First-principles data

* Mg2GeSiP4 (I-4): r2SCAN (remark: no self-trapped carrier was found) self-trapping energy E_ST of a hole 0.00 eV
* RuP (Pnma), (011) surface: RPBE (remark: on (011), C nearest to Ru, O to P, at a higher saddle than the lowest, with the bond at 1.24 Å) DFT-RPBE transition state energy for dissociative chemisorption of CO2 1.44 eV
* Cs3Y3HgCd2Se9 (Cmcm): r2SCAN+rVV10 bulk modulus B 28 GPa
* K2CeMnO4 (P2/c): r2SCAN+U mean atomic volume 15.4 Å3/atom